{"compound": "TeO2", "space_group": "P42/mnm", "method": "r²SCAN+rVV10", "formation energy from the elements [eV atom⁻¹]": -0.79, "lab value": "TeO2 (P41212): formation enthalpy = -77.3 kcal/mol (298 K)"}
{"compound": "cubic hafnium(IV) nitride", "space_group": "I-43d, No. 220", "system": "no spin", "method": "r2SCAN", "formation energy from the elements [eV atom⁻¹]": -1.79}